[PBEsol] amorphous SiO2 with 4.1 OH per nm², band of the symmetric C-H stretch of CH2 bonded to C and N (one mode per cell) at the reacting site after the step O-H* + (O)2Hf(NEtMe)2* → (O)3Hf(NEtMe)* + HNEtMe (earlier: Hf(NEtMe)4 binds at O-H and loses NEtMe as HNEtMe, then the grafted group loses NEtMe as HNEtMe to another O-H), 1.5 nm² cell (remark: one small patch, and a learned potential made the glass; the product may have lower forms): avg. bond length (stretching bonds) = 1.111 Å
[r²SCAN+rVV10] β-Si3N4(0001) (NH2: 6.0 nm⁻², NH: 6.0 nm⁻²), band of the antisymmetric N-H stretch of NH2 bonded to Hf (the higher in wavenumber of 2 such; one mode per cell) at the reacting site before the step N-HfCl(NH2)2* + NH3 → N-Hf(NH2)3* + HCl (earlier: HfCl4 binds at N-H and loses Cl as HCl, then NH3 replaces the grafted group's Cl with NH2, releasing HCl (twice)), 1.5 nm² cell: avg. bond length (stretching bonds) = 1.012 Å, longitudinal Cartesian force constant between the bonded atoms = 41.7 eV/Å²
[r²SCAN+rVV10] Si(100)-(2×1), with one H on each dimer atom, band of the antisymmetric Ir-O stretch of O bonded to C and Ir (mixed with the C-C stretch of CH3 bonded to C; one mode per cell) at the reacting site after the step Si-H* + Ir(acac)3 → Si-Ir(acac)2* + Hacac, 1.2 nm² cell (remark: the product may have lower forms): avg. bond length (stretching bonds) = 2.006 Å, longitudinal Cartesian force constant between the bonded atoms = 11.3 eV/Å², band composition (share of the assigned motion) = 47 %
[r²SCAN+rVV10] bare Ru(0001), band of the symmetric Ti-Cl stretch of Cl bonded to Ru and Ti (mixed with the Ti-Cl stretch of Cl bonded to two Ru and Ti; Ru-Ti stretch of Ti bonded to three Cl and Ru; one mode per cell) at the reacting site after the step TiCl4 → TiCl3* + Cl*, 1.0 nm² cell (remark: the product may have lower forms): avg. bond length (stretching bonds) = 2.328 Å, longitudinal Cartesian force constant between the bonded atoms = 7.2 eV/Å², band composition (share of the assigned motion) = 44 %